HSE06 predicts that Heusler Co₂MnSn ((001) biaxial strain, ε_∥ = +3%, ε_⊥ = 0) (remark: doubtful) has a lowest Γ-point phonon frequency excluding acoustic modes (imaginary reported as negative) of 141.8 cm⁻¹.
r²SCAN predicts that rhombohedral Pt₃Si₂ [R3̄m] (cell parameters taken from Co₃Si₂) has a lowest Γ-point phonon frequency excluding acoustic modes (imaginary reported as negative) of -159.9 cm⁻¹.
PET-MAD-S 1.6 (machine-learned potential) gives La3AlO [Pm-3m] (+2.25% shear strain between [110] and [001]) a lowest Γ-point phonon frequency excluding acoustic modes (imaginary reported as negative) of 70.34 cm⁻¹.
r²SCAN predicts that orthorhombic B₂FeV [Amm2] (at a pressure of 10 GPa) has a lowest Γ-point phonon frequency excluding acoustic modes (imaginary reported as negative) of 283.6 cm⁻¹.
PBEsol predicts that Pb4SSe2Te [R3m] has a lowest Γ-point phonon frequency excluding acoustic modes (imaginary reported as negative) of 36.91 cm⁻¹.
PBEsol gives tetragonal FrHgLiS₂ [I4̄m2] (+0.75% shear, axes [110] and [001]) a lowest Γ-point phonon frequency excluding acoustic modes (imaginary reported as negative) of 40.32 cm⁻¹.
rVV10 predicts that monoclinic Br₃Pb [C2/m] (+1.12% shear, axes [100] and [010]) has a lowest Γ-point phonon frequency excluding acoustic modes (imaginary reported as negative) of 25.77 cm⁻¹.
r²SCAN predicts that orthorhombic Cu₂HgSe₂Te₂Zr [Fmm2] has a lowest Γ-point phonon frequency excluding acoustic modes (imaginary reported as negative) of 25.19 cm⁻¹.
PET-OMat-S (machine-learned potential) predicts that In4P3Sb [I-42m] has a lowest Γ-point phonon frequency excluding acoustic modes (imaginary reported as negative) of 57.86 cm⁻¹, a lattice thermal conductivity (κ_xx + κ_yy + κ_zz)/3 at 300 K of 16.20 W/mK, a lattice thermal conductivity κ_⊥ (normal to c) at 300 K of 16.99 W/mK, a lattice thermal conductivity in the c direction at 300 K of 14.62 W/mK and an average κ_L at 300 K (isotopically pure) of 16.30 W/mK.
HSE06 predicts that Ag2Ga2STe3 [C2] (at 3 GPa) has a lowest Γ-point phonon frequency excluding acoustic modes (imaginary reported as negative) of 24.10 cm⁻¹.
PET-OMat-S (machine-learned potential) gives trigonal Al₃NiRu₂ [P3̄m1] (at a pressure of 7.5 GPa) a lowest Γ-point phonon frequency excluding acoustic modes (imaginary reported as negative) of 193.1 cm⁻¹.
LDA predicts that monoclinic KPS [P2₁/m] has a lowest Γ-point phonon frequency excluding acoustic modes (imaginary reported as negative) of -170.7 cm⁻¹.